DFT results

With r²SCAN, we obtain for Sr3MgFe2O9 (P-3m1) (-1.5% biaxial strain in the (0001) plane) a max. atomic spin moment m_s of 2.447 μ_B, an energy relative to the unstrained structure of 5.788 meV atom⁻¹ and a ⟨σ_∥⟩ (tension positive) of -5.271 GPa.
Calculations on GdAsSO2 (Cm) with r²SCAN yield a max. atomic spin moment m_s of 6.727 μ_B.